SevenNet-l3i5 (machine-learned potential) predicts that tetragonal Ba4CoCuAg2N2 [I4/mmm] has an average volume per atom of 25.9 A^3/atom.

r2SCAN+D3(BJ) gives tetragonal Sr2AlBiO6 [I4/m] a ΔHf of -2.55 eV/atom.

DFT-PBEsol predicts that tetragonal LiSr2BiO [P4/mmm] has an average volume per atom of 23.4 A^3/atom.

DFT-r2SCAN predicts that Si2CGe [P3m1] has a min. optical phonon freq. at Γ (imag. as negative) of 60.73 1/cm.